DFT results

With r²SCAN+rVV10, we obtain for the etch step (*O)3SiCl + HF(g) + HF(g) → (*O)3SiF + HCl(g) + HF(g) (HF replacing Cl, with a second HF as the proton's relay) on α-cristobalite SiO2(101) surface with a coverage of 4.9 Cl/nm² (simulation cell of 1.63 nm²) (remark: charges from the smooth valence density) a transition-state Bader charge q of the reacting silicon atom of 3.20 e and a transition-state Bader charge q of the reacting chlorine atom of -0.65 e.
Calculations on the etch step (*N)2(*NH)SiF + MeOH(g) → (*N)2SiF(OCH3)···*NH2 (MeOH adding across the Si-N back bond (to *NH)) on NH2/NH-terminated β-Si3N4(0001) (6.0 and 6.0 nm⁻², respectively) (surface area of 1.50 nm² per cell) with r²SCAN+rVV10 yield a transition-state Bader charge of the reacting Si atom of 3.24 e, a transition-state Bader charge of the reacting N atom of -1.91 e, a transition-state Bader charge of the reacting O atom of -1.26 e and a transition-state Bader charge of the reacting H atom of 0.55 e.
Calculations on the reaction CH3* + H* → CH4(g) (recombinative desorption) at an atom of a step's edge and a top atom bonded to it (Si-CH3 and C-H) on otherwise hydrogen-terminated 4H-SiC(000-1) surface with steps one bilayer high (A = 2.62 nm² per surface cell) with r²SCAN+rVV10 yield a transition-state Bader charge of the reacting Si atom of 2.88 e and a transition-state Bader charge of the reacting H atom of 0.22 e.
With r²SCAN+rVV10, we obtain for the reaction Cl* + SiMe3* → SiMe3Cl (ligand's removal by a reducing agent's fragment; following SiMe3Cl → SiMe3* + Cl*; the grafted Si is bonded to one Ir of the surface) on bare Ir(111) surface (A = 1.02 nm² per surface cell) a transition-state Bader charge of the reacting Si atom of 2.65 e and a transition-state Bader charge of the reacting Cl atom of -0.54 e.